Computed values

Within r2SCAN meta-GGA, Rb₃Ac₂AuS₄ (rubidium actinium gold sulfide) in P2₁/c, no. 14 is found to have a formation energy from the elements of -1.79 eV atom⁻¹.

the (111) Rb₄NaVWO₄F₈ surface in Cm, no. 8 was studied in r2SCAN+rVV10, where its surface formation energy equals 0.33 J/m².